Calculated properties

Q: What does r²SCAN give for a Zn atom (bonded to 4 O; 3.90 Å from the defect) at an O vacancy holding one H (charge -1; as H on metal; the missing O was bonded to 1 Ga and 2 Zn; nearest metals Zn at 1.8 Å, Zn at 2.5 Å, Ga at 2.7 Å, Zn at 3.4 Å and Ga at 3.8 Å) in a-InGaZnO4 at a low density of 5.53 g/cm³ (remark: not checked against measurements; a learned potential made the glass; metals trap two of the electrons, and in HSE06 such forms are almost never as stable as charge +1; without the cell's charged background, about 0.2 eV higher per unit of positive charge; with the core hole its sign may differ)?
A: The initial-state Zn 1s core-level shift (CLS) from the mean Zn binding energy in the defect-free film is 0.16 eV and the ΔE_B(Zn 1s, initial state) with respect to the same site in the defect-free cell is 0.30 eV.

Q: What does r²SCAN give for a Zn atom (bonded to 4 O; to 5 O without the defect; 3.86 Å from the defect) at interstitial H (charge +1; as a hydroxyl; nearest metals Zn at 2.3 Å, Zn at 2.4 Å, Zn at 2.4 Å, In at 2.5 Å and Ga at 3.0 Å) in non-crystalline In–Ga–Zn oxide with [In]:[Ga]:[Zn] = 4:2:3 (remark: not checked against measurements; a learned potential made the glass; without the cell's charged background, about 0.2 eV higher per unit of positive charge; with the core hole its sign may differ)?
A: The initial-state Zn 1s core-level shift (CLS) from the mean Zn binding energy in the defect-free film is -0.04 eV and the ΔE_B(Zn 1s, initial state) with respect to the same site in the defect-free cell is 0.25 eV.

Q: What does r²SCAN give for a Zn atom (bonded to 4 O; 2.93 Å from the defect) at interstitial H (charge -1; as H on metal; nearest metals Ga at 1.6 Å, Ga at 2.4 Å, Zn at 2.4 Å, Zn at 2.9 Å and In at 3.2 Å) in non-crystalline In–Ga–Zn oxide with [In]:[Ga]:[Zn] = 5:1:6 (remark: not checked against measurements; a learned potential made the glass; usually not the lowest form at this charge; without the cell's charged background, about 0.2 eV higher per unit of positive charge; with the core hole its sign may differ)?
A: The initial-state Zn 1s core-level shift (CLS) from the mean Zn binding energy in the defect-free film is 0.05 eV and the ΔE_B(Zn 1s, initial state) with respect to the same site in the defect-free cell is 0.08 eV.

Task: estimate the r²SCAN result for a Zn atom (bonded to 3 O; to 4 O without the defect; 3.76 Å from the defect) at interstitial H (charge -1; as a hydroxyl; nearest metals Ga at 2.3 Å, In at 2.7 Å, In at 2.7 Å, Zn at 3.1 Å and In at 3.2 Å) in non-crystalline In–Ga–Zn oxide with [In]:[Ga]:[Zn] = 3:1:2 (remark: not checked against measurements; a learned potential made the glass; metals trap two of the electrons, and in HSE06 such forms are almost never as stable as charge +1; includes a lasting rearrangement of the glass; without the cell's charged background, about 0.2 eV higher per unit of positive charge; with the core hole its sign may differ).
Answer: initial-state Zn 1s core-level shift (CLS) from the mean Zn binding energy in the defect-free film 0.44 eV and ΔE_B(Zn 1s, initial state) with respect to the same site in the defect-free cell 0.55 eV

Q: What does r²SCAN give for a Zn atom (neighbours O at 1.91, 1.96 and 2.02 Å; H at 1.65 Å; nearest metal Zn at 3.01 Å; 1.65 Å from the defect) at an O vacancy holding two H (charge 0; as two H on metals; the missing O was bonded to 4 Zn; nearest metals Zn at 1.9 Å, Zn at 2.0 Å, Zn at 2.1 Å, Zn at 2.1 Å and Zn at 3.7 Å) in non-crystalline In–Ga–Zn oxide with [In]:[Ga]:[Zn] = 1:1:4 (remark: not checked against measurements; a learned potential made the glass; includes a lasting rearrangement of the glass; with the core hole its sign may differ)?
A: The initial-state Zn 1s core-level shift (CLS) from the mean Zn binding energy in the defect-free film is 0.13 eV and the ΔE_B(Zn 1s, initial state) with respect to the same site in the defect-free cell is 0.30 eV.

Q: What does r²SCAN give for a Zn atom (neighbours O at 2.04, 2.08, 2.11 and 2.13 Å; H at 1.67 Å; nearest metal Zn at 2.92 Å; 1.67 Å from the defect) at interstitial H (charge -1; as H on metal; nearest metals Zn at 1.7 Å, In at 1.9 Å, In at 3.0 Å, In at 3.3 Å and Ga at 3.4 Å) in non-crystalline In–Ga–Zn oxide with [In]:[Ga]:[Zn] = 3:1:1 (remark: not checked against measurements; a learned potential made the glass; usually not the lowest form at this charge; without the cell's charged background, about 0.2 eV higher per unit of positive charge; with the core hole its sign may differ)?
A: The initial-state Zn 1s core-level shift (CLS) from the mean Zn binding energy in the defect-free film is 0.61 eV and the ΔE_B(Zn 1s, initial state) with respect to the same site in the defect-free cell is 0.41 eV.

Task: estimate the r²SCAN result for a Zn atom (bonded to 4 O; 3.56 Å from the defect) at an O vacancy holding two H (charge +2; as one H on metal and a hydroxyl; the missing O was bonded to 4 In and 1 Zn; nearest metals Zn at 2.0 Å, In at 2.3 Å, In at 2.6 Å, In at 2.7 Å and In at 2.8 Å) in amorphous In-Zn-O with In:Zn = 5:1 (remark: not checked against measurements; a learned potential made the glass; without the cell's charged background, about 0.2 eV higher per unit of positive charge; with the core hole its sign may differ).
Answer: initial-state Zn 1s core-level shift (CLS) from the mean Zn binding energy in the defect-free film 0.06 eV and ΔE_B(Zn 1s, initial state) with respect to the same site in the defect-free cell 0.22 eV

Task: estimate the r²SCAN result for a Zn atom (bonded to 4 O; 3.85 Å from the defect) at an O vacancy (charge +2; the missing O was bonded to 1 In, 1 Ga and 1 Zn; nearest metals Zn at 2.4 Å, In at 2.5 Å, Ga at 2.8 Å, Zn at 3.1 Å and Zn at 3.3 Å) in non-crystalline In–Ga–Zn oxide with [In]:[Ga]:[Zn] = 1:3:2 (remark: not checked against measurements; a learned potential made the glass; without the cell's charged background, about 0.2 eV higher per unit of positive charge; with the core hole its sign may differ).
Answer: initial-state Zn 1s core-level shift (CLS) from the mean Zn binding energy in the defect-free film 0.30 eV and ΔE_B(Zn 1s, initial state) with respect to the same site in the defect-free cell 0.07 eV

Q: What does r²SCAN give for a Zn atom (bonded to 4 O; 3.40 Å from the defect) at an O vacancy holding two H (charge +2; as one H on metal and a hydroxyl; the missing O was bonded to 4 In; nearest metals In at 1.9 Å, In at 2.2 Å, In at 2.3 Å, In at 2.3 Å and Zn at 3.5 Å) in amorphous In-Zn-O with In:Zn = 1:1 (remark: not checked against measurements; a learned potential made the glass; without the cell's charged background, about 0.2 eV higher per unit of positive charge; with the core hole its sign may differ)?
A: The initial-state Zn 1s core-level shift (CLS) from the mean Zn binding energy in the defect-free film is 0.18 eV and the ΔE_B(Zn 1s, initial state) with respect to the same site in the defect-free cell is 0.13 eV.

Task: estimate the r²SCAN result for a Zn atom (bonded to 4 O; 2.55 Å from the defect) at an O vacancy (charge +2; the missing O was bonded to 3 In and 1 Zn; nearest metals In at 2.1 Å, In at 2.4 Å, Zn at 2.5 Å, In at 2.8 Å and Zn at 3.1 Å) in non-crystalline In–Ga–Zn oxide with [In]:[Ga]:[Zn] = 2:1:1 (remark: not checked against measurements; a learned potential made the glass; includes a lasting rearrangement of the glass; without the cell's charged background, about 0.2 eV higher per unit of positive charge; with the core hole its sign may differ).
Answer: initial-state Zn 1s core-level shift (CLS) from the mean Zn binding energy in the defect-free film -0.43 eV and ΔE_B(Zn 1s, initial state) with respect to the same site in the defect-free cell 0.03 eV

Task: estimate the r²SCAN result for a Zn atom (bonded to 4 O; 2.40 Å from the defect) at interstitial H (charge -1; as a hydroxyl; nearest metals Zn at 2.4 Å, Zn at 2.5 Å, Ga at 2.8 Å, Ga at 2.9 Å and Zn at 2.9 Å) in non-crystalline In–Ga–Zn oxide with [In]:[Ga]:[Zn] = 1:3:6 (remark: not checked against measurements; a learned potential made the glass; it may ionize in a larger cell; metals trap two of the electrons, and in HSE06 such forms are almost never as stable as charge +1; without the cell's charged background, about 0.2 eV higher per unit of positive charge; with the core hole its sign may differ).
Answer: initial-state Zn 1s core-level shift (CLS) from the mean Zn binding energy in the defect-free film 0.12 eV and ΔE_B(Zn 1s, initial state) with respect to the same site in the defect-free cell 0.14 eV

Q: What does r²SCAN give for a Zn atom (bonded to 4 O; 3.45 Å from the defect) at an O vacancy holding one H (charge +1; as H on metal; the missing O was bonded to 1 In and 3 Zn; nearest metals Zn at 1.9 Å, In at 2.1 Å, Zn at 2.3 Å, Zn at 2.8 Å and Zn at 3.2 Å) in amorphous In-Zn-O with In:Zn = 1:3 (remark: not checked against measurements; a learned potential made the glass; without the cell's charged background, about 0.2 eV higher per unit of positive charge; with the core hole its sign may differ)?
A: The initial-state Zn 1s core-level shift (CLS) from the mean Zn binding energy in the defect-free film is 0.63 eV and the ΔE_B(Zn 1s, initial state) with respect to the same site in the defect-free cell is 0.30 eV.

Task: estimate the r²SCAN result for a Zn atom (bonded to 4 O; 3.36 Å from the defect) at interstitial H (charge -1; as H on metal; nearest metals In at 1.7 Å, Ga at 2.6 Å, Zn at 2.7 Å, Ga at 2.8 Å and Zn at 3.1 Å) in non-crystalline In–Ga–Zn oxide with [In]:[Ga]:[Zn] = 2:1:3 (remark: not checked against measurements; a learned potential made the glass; usually not the lowest form at this charge; includes a lasting rearrangement of the glass; without the cell's charged background, about 0.2 eV higher per unit of positive charge; with the core hole its sign may differ).
Answer: initial-state Zn 1s core-level shift (CLS) from the mean Zn binding energy in the defect-free film 0.15 eV and ΔE_B(Zn 1s, initial state) with respect to the same site in the defect-free cell 0.03 eV

Task: estimate the r²SCAN result for a Zn atom (bonded to 4 O; 2.46 Å from the defect) at interstitial H (charge +1; as a hydroxyl; nearest metals Zn at 2.5 Å, Zn at 2.5 Å, Zn at 2.5 Å, Ga at 3.2 Å and Ga at 3.2 Å) in non-crystalline In–Ga–Zn oxide with [In]:[Ga]:[Zn] = 1:2:1 (remark: not checked against measurements; a learned potential made the glass; without the cell's charged background, about 0.2 eV higher per unit of positive charge; with the core hole its sign may differ).
Answer: initial-state Zn 1s core-level shift (CLS) from the mean Zn binding energy in the defect-free film 0.04 eV and ΔE_B(Zn 1s, initial state) with respect to the same site in the defect-free cell 0.28 eV

Task: estimate the r²SCAN result for a Zn atom (bonded to 4 O; 3.36 Å from the defect) at interstitial H (charge +1; as a hydroxyl; nearest metals Zn at 2.3 Å, Ga at 2.4 Å, Zn at 2.6 Å, Zn at 2.8 Å and Ga at 3.1 Å) in amorphous Ga-Zn-O with Ga:Zn = 2:1 (remark: not checked against measurements; a learned potential made the glass; without the cell's charged background, about 0.2 eV higher per unit of positive charge; with the core hole its sign may differ).
Answer: initial-state Zn 1s core-level shift (CLS) from the mean Zn binding energy in the defect-free film -0.22 eV and ΔE_B(Zn 1s, initial state) with respect to the same site in the defect-free cell 0.07 eV

Task: estimate the r²SCAN result for a Zn atom (with a share of the trapped electrons; neighbours O at 1.96, 2.01 and 2.10 Å; nearest metal In at 2.75 Å; 1.94 Å from the defect) at an O vacancy holding one H (charge -1; as H on metal; the missing O was bonded to 2 In and 2 Zn; nearest metals In at 1.7 Å, Zn at 1.9 Å, Zn at 2.0 Å, Zn at 2.6 Å and Zn at 3.3 Å) in non-crystalline In–Ga–Zn oxide with [In]:[Ga]:[Zn] = 1:1:2 (remark: not checked against measurements; a learned potential made the glass; it may ionize in a larger cell; metals trap two of the electrons, and in HSE06 such forms are almost never as stable as charge +1; includes a lasting rearrangement of the glass; without the cell's charged background, about 0.2 eV higher per unit of positive charge; with the core hole its sign may differ).
Answer: initial-state Zn 1s core-level shift (CLS) from the mean Zn binding energy in the defect-free film 0.66 eV and ΔE_B(Zn 1s, initial state) with respect to the same site in the defect-free cell 0.50 eV